DFT results

| Crystal | Symmetry | Method | Theoretical largest spacing between adjacent energy levels near the Fermi level [eV] | Theoretical HOMO-LUMO energy gap ΔE_HL [eV] |
|---|---|---|---|---|
| ordered Mg₀.₅Zn₀.₅GeO₃ | R3 | DFT (PBE) | 2.717 | 2.717 |